Computed values

a-SiO2 slab with 4.1 surface OH per nm², reaction O-H* + Ru(EtCp)2 → O-Ru(EtCp)* + EtCpH (Ru(EtCp)2 = bis(ethylcyclopentadienyl)ruthenium) at a full inhibitor layer of dichlorodimethylsilane (bound by SiMe2Cl2 + H* → SiC2H6Cl* + HCl; 2.8 per nm²), 1.45 nm² surface unit cell | r2SCAN+rVV10 (remark: one patch of a glass that a learned potential made; the slab has a lower form) | reacting H-C distance at the transition state 1.14 Å | reacting Ru-O distance at the transition state 2.81 Å | reacting O-H distance at the transition state 1.75 Å | reacting Ru-C distance at the transition state (shortest of 5) 2.19 Å | reacting Ru-C distance at the transition state (longest of 5) 2.43 Å